Mg2SnSe4 in I-42m, no. 121, on the lattice of Mg2GeSe4 by DFT (r2SCAN) => minimum optical phonon frequency ω_min at the Γ point (imaginary modes negative) 72.53 cm⁻¹, average electronic part of the relative permittivity 5.202, long-wavelength refractive index n_∞ averaged over polarisation directions 2.281, n_e − n_o 0.000
In2AlSbAs2 in Cm, no. 8 by PET-OMAD-S (machine-learned potential) => isotropic shear modulus μ (Hill approximation) 25.19 GPa, Young's modulus (Voigt–Reuss–Hill average) 65.19 GPa, polycrystalline Poisson's ratio ν (Hill average) 0.294, empirically estimated Vickers hardness 3.804 GPa, longitudinal sound speed in the polycrystalline material 4.082 km/s, transverse acoustic velocity v_T in polycrystalline form 2.205 km/s
CdZn6S7 in R3m, +5.4% shear strain between [11-20] and [0001] by PBE0 => computed bandgap 3.39 eV
ZnHgO2 in C2/c, no. 15 by SevenNet-0 (machine-learned potential) => atomic volume 14.0 Å³/atom
Pb2Sn2S3Se in R3m, no. 160 by DFT-PBEsol => ΔE_f -0.51 eV atom⁻¹
BeGaB in F-43m, no. 216 by SevenNet-l3i5 (machine-learned potential) => ΔE_f 0.06 eV atom⁻¹
Al5P3Bi2 in R3m, no. 160 by DFT-PBEsol => C33 125.3 GPa, C44 25.11 GPa, polycrystalline Poisson's ratio ν (Hill average) 0.297, longitudinal sound speed in the polycrystalline material 4.789 km/s, transverse acoustic velocity v_T in polycrystalline form 2.573 km/s, elastic-constant Debye temperature T_D 294.8 K
Ta3AlC2 in P63/mmc by DFT (r2SCAN) (remark: without LO-TO splitting) => highest-frequency Γ mode without LO–TO splitting 699 cm⁻¹
NaGaSe2 in I-42d by PET-MAD-S 1.6 (machine-learned potential) => C11 62.75 GPa, C12 24.04 GPa, C13 26.49 GPa, C33 25.40 GPa, C44 18.45 GPa
TiIrCoAl in F-43m, no. 216, at 4 GPa by DFT-PBEsol => mean Fermi speed 3.324 10⁵ m/s, largest atomic spin magnetic moment 0.917 μB
Ta9Sn2Pb in C2/m, no. 12, -1.2% biaxial strain in the (100) plane by PET-OMAD-S (machine-learned potential) => minimum optical phonon frequency ω_min at the Γ point (imaginary modes negative) 38.60 cm⁻¹
Cu3Au-type Mn3Pt by r2SCAN+SOC => net spin moment 3.08 Bohr magnetons per atom
BaSr5SSe3Te2 in Cm, no. 8 by hybrid DFT (HSE06) (remark: doubtful: it includes the strain energy of another functional's geometry) => mixing enthalpy with respect to C2/m Ba6SSe3Te2 and C2/m Sr6SSe3Te2 1.353 meV/atom
Cd2STe in P3m1 by DFT (r2SCAN) (remark: without LO-TO splitting) => highest-frequency Γ mode without LO–TO splitting 284 cm⁻¹
Gd3Pd5RhIn3 in Imm2, no. 44 by PET-OMat-S (machine-learned potential) => transverse acoustic velocity v_T in polycrystalline form 1.323 km/s, elastic-constant Debye temperature T_D 164.9 K
Pt3Pd6TlCd2 in C2/m, no. 12 by DFT (r2SCAN) => density of states within about 0.4 eV of the Fermi energy 0.759 states/eV per atom, maximum zone-centre phonon frequency ω_max of the modelled cell 191.2 cm⁻¹